Simulation summary

Ti3InB in Pm-3m, #221 was studied in r2SCAN+rVV10, where its enthalpy of formation equals -0.48 eV atom⁻¹.
Within r2SCAN, ScPuO4 in P2/c, #13 is found to have an area-averaged γ of the equilibrium crystal shape (ECS) of 0.896 J m⁻², a Wulff area ratio A_{hkl}/A_total for the dominant form of 54 %, a Wulff shape flatness of 1.05, an elongation of the equilibrium crystal habit of 1.05, a sphericity of the equilibrium crystal shape of 0.85 and a 5 nm particle formation energy of -3.288 eV atom⁻¹.
Within optB86b-vdW, orthorhombic thallium monoiodide is found to have a magnetic moment of 0.00 μB per atom.
Within r2SCAN+U, Na2Zn11Mo12O48 in P1, #1 is found to have a magnetic moment of 0.00 μB per atom.
Within r2SCAN+rVV10, Ba8As5Cl in I-4 is found to have a magnetic moment of 0.00 μB per atom.
a Hf4C3O(201) slab in Cmmm, #65 was studied in r2SCAN+rVV10, where its workfunction equals 2.92 eV.
MgIn2GeO6 in R3, #146 was studied in r2SCAN, where its magnetic moment equals 0.00 μB per atom.
Within RPBE, a Ta2Nb3C4(31-2) slab in C2/m, #12 is found to have a RPBE adsorption energy of H of -0.42 eV.
Within a hydrogen-like model (on r2SCAN+rVV10's band mass), Se on As's site in AgGa2AsSe2 in I-4m2 (remark: a hydrogen-like estimate) is found to have a DD-RSH-CAM donor transition level below the conduction band minimum of 0.01 eV and a deepest defect level from the nearest band edge (DD-RSH-CAM) of 0.01 eV.
LiLaO2 in P21/c, #14 was studied in DD-RSH-CAM with spin-orbit coupling, where its calculated DD-RSH-CAM minimum direct gap minus fundamental gap equals 0.28 eV.
Within r2SCAN, Ruddlesden–Popper SRO327 in I4/mmm, #139 is found to have an A({001})/A_total from the Wulff construction of 39.6 %.
a BaCu3O4(001) slab in Cmmm, #65 (slab: large) was studied in RPBE (remark: relaxed again to a volume 9% larger than its try's), where its RPBE adsorption energy of O equals 1.71 eV, its RPBE E_ad(OH) equals -0.06 eV and its ΔE_O* − ΔE_OH* from RPBE equals 1.77 eV.
Within r2SCAN, Hf2ReCu in Fm-3m, #225 is found to have a density of 14.68 g/cc, a ΔE vs. competing phases of 10 meV per atom, an energy of cohesion of 6.34 eV atom⁻¹ and a DOS at the Fermi level of 0.59 per eV per atom.
ZnMnTi2O6 in R3, #146 was studied in r2SCAN+U, where its shear modulus of elasticity equals 65 GPa and its Young's modulus equals 175 GPa.
Within RPBE, a HfCu2(110) slab in I4/mmm, #139 is found to have a RPBE adsorption energy of H of -0.302 eV.
an Y2CdGe2(211) slab in P4/mbm, #127 was studied in r2SCAN, where its specific surface energy equals 1.12 J m⁻².